bare Pd(111), Cl atom (in Cl4W; bonded to W, and to Pd of the surface; one of 3 alike) of the adsorbed product of the step WCl5 → WCl4* + Cl*, coverage 0.95 per nm² by r²SCAN+rVV10 (remark: the product may have lower forms) => bond length Cl-W 2.42 Å, bond length Cl-Pd (to the surface) 2.57 Å, height above the adsorbate-free surface's top heavy atom 2.4 Å
clean CoSi2(111) with the surface stacking sequence Si/Co/Si, Cl atom (in Cl2OW; bonded to W, and to Si and Co of the surface) of reacted WOCl4 (split into Cl2OW (on Co and Si), Cl (on Si) and Cl (on Co and Si)), coverage 0.91 × 10¹⁴ cm⁻² by r²SCAN+rVV10 (remark: other products may be lower) => bond length Cl-W 2.62 Å, bond length Cl-Si (to the surface) 2.39 Å, bond length Cl-Co (to the surface) 2.40 Å, height above the adsorbate-free surface's top heavy atom 1.8 Å